| compound | symmetry | functional | DOS within ~0.2 eV of E_F [states/eV per atom] |
|---|---|---|---|
| CoPtIr2Si5 (cobalt platinum iridium silicide) | P3m1 | PBEsol | 0.437 |
| BaAuP (barium gold phosphide) | P-6m2 | PBEsol | 0.157 |